Computed values

| Compound | System | Theory | Remark | Result |
|---|---|---|---|---|
| atomic N adsorbed on Ru(0001) precovered with 0.6 cymene per nm² | 1.59 nm² cell, cymene: p-cymene | optB88-vdW//rev-vdW-DF2 | the same calculation in rev-vdW-DF2 missed its lab check on clean surfaces | formation energy (reference species: NH3(g), H2(g)) -0.43 eV |
| As substituting for Si close to the interface of SiO2 with the polar 4H-SiC surfaces | 2.5 Å into the amorphous SiO2 from interface 2, the C face, (000-1), of 4H-SiC against SiO2, at a site bonded to 1 C + 3 O, Fermi level at the VBM of 4H-SiC, against grey As and Si | HISS | one site in one model; its depth differs with its charge; not checked against measurements | defect formation energy E_f for q = +1 3.68 eV |
| CH2OH adsorbed on Ir(111) precovered with 7.8 CO per nm² | 1.03 nm² cell | RPBE//rev-vdW-DF2 | the same calculation in rev-vdW-DF2 missed its lab check on clean surfaces; the layer rearranges into a higher form than its reference, and a lower one may exist | formation energy taking CH4(g), H2O(g) and H2(g) as reference states 2.43 eV; change in E_ads with respect to the pristine surface (positive = less strongly bound) 0.82 eV |
| AlH(CH3) adsorbed on η2-CuAl(001) terminated by Al and Cu (axes b < c < a) | - | r²SCAN+rVV10//rev-vdW-DF2 | the same calculation in rev-vdW-DF2 missed its lab check | formation energy relative to Al(s) and CH4(g) -0.19 eV |
| an O vacancy near the interface of amorphous HfO2 on monolayer WSe2 | 2.5 Å into the amorphous HfO2 from interface 1, at a site bonded to 3 Hf, Fermi level at the VBM of monolayer WSe2, against O2 molecules | HISS | one site in one model; not checked against measurements | defect formation energy E_f for q = +1 4.98 eV; defect formation energy E_f for q = 0 6.62 eV |
| CH2CH2OH adsorbed on the (111) face of rhodium with an existing adlayer of 1.9 acac/nm² | 1.57 nm² cell, acac: acetylacetonate | rev-vdW-DF2 | this method missed its lab check on clean surfaces | formation energy taking CH4(g), H2O(g) and H2(g) as reference states 1.15 eV |
| Cl dopant at the O site of amorphous Ga-Zn-O with cation ratio Ga:Zn = 5:1 | on a threefold O site with Ga neighbors at 1.85, 1.85 and 1.89 Å in the pristine host, Fermi energy at the conduction band edge, with respect to ½Cl2 and ½O2 | DFT-r2SCAN | a learned potential made the glass; not checked against measurements; one site in one model; the ion has left its site, so it's more like an interstitial near a neutral vacancy | E^f (q = -1) 3.34 eV |
| interstitial C near the a-HfO2/a-InGaZn4O7 interface | 6.0 Å into the amorphous InGaZn4O7 from interface 2, bonded to 3 O at charge +4, Fermi level at the VBM of amorphous InGaZn4O7, against graphite | DFT-HSE06 | one site in one model; includes a wider rearrangement of the stack; not converged with the cell's size; not checked against measurements | defect formation energy E_f for q = +4 -9.02 eV |
| O_i in a-Ga-Zn-O (Ga:Zn = 2:1) | at a site where it rests at charge 0 as a peroxide ion, with O bonded to Ga at 1.95 Å, Zn at 2.03 Å, Ga at 2.03 Å, and O bonded to Ga at 1.99 Å, Zn at 2.22 Å, Fermi level at the conduction band minimum, against ½O2 | DFT-HSE06 | a learned potential made the glass; not checked against measurements, and a related check on crystals missed; one site in one model | E^f (q = 0) 1.47 eV |
| an N vacancy near the interface of SiO2 on the polar faces of GaN | 0.7 Å into the GaN from interface 2, the N face, (000-1), of GaN against SiO2, at a site bonded to 3 Ga + 1 Si, Fermi level at the VBM of GaN, against N2 molecules | DFT-HSE06 | one site in one model; the defect moves or rebonds away from this site; not checked against measurements | defect formation energy E_f for q = +2 -0.32 eV; defect formation energy E_f for q = +1 -0.02 eV |
| adsorbed Ni atom on the Si-terminated (111) surface of NiSi2 carrying 10.4 preadsorbed Si per nm² | 1.15 nm² of surface per periodic cell | RPBE//rev-vdW-DF2 | the same calculation in rev-vdW-DF2 missed its lab check on clean surfaces | E_form relative to bulk Ni -0.26 eV; change in E_ads with respect to the pristine surface (positive = less strongly bound) 0.14 eV |
| Zr(CH3C(CH2)CH3)Cp2Cl adsorbed on Al-terminated D023-ZrAl3(110) | - | RPBE//rev-vdW-DF2 | the same calculation in rev-vdW-DF2 missed its lab check | ΔE_form (ref. Zr(s), CH4(g), HCl(g), H2(g)) 13.74 eV |